DFT results

r2SCAN gives Pd3PtGe (C2/m) a V/N of 15.2 Å³/atom.

r²SCAN+rVV10 gives C12H11IO (P-1) a V/N of 10.1 Å³/atom.

r2SCAN predicts that ZnRuNiTa (F-43m) has a V/N of 13.8 Å³/atom.

r²SCAN+U predicts that PuRb2CsI8 (P2/m) has a V/N of 46.0 Å³/atom.

r2SCAN gives PdLa2Ge3 (Pmm2) a V/N of 23.3 Å³/atom.

r2SCAN gives Pd5La2 (Cccm) a V/N of 20.0 Å³/atom.

r2SCAN gives ScRh3In2 (Cmmm) a V/N of 16.4 Å³/atom.

r²SCAN+rVV10 gives AlSn4S6 (Cc) a V/N of 26.2 Å³/atom.

r2SCAN gives Al6ZnAu2 (Immm) a V/N of 17.8 Å³/atom.

r2SCAN gives SnLi4P6O18 (P1) a V/N of 11.7 Å³/atom.

r2SCAN predicts that InAg3Mg2 (P-3m1) has a V/N of 18.5 Å³/atom.

r2SCAN predicts that Sn4PtPd3La2 (P-4m2) has a V/N of 22.8 Å³/atom.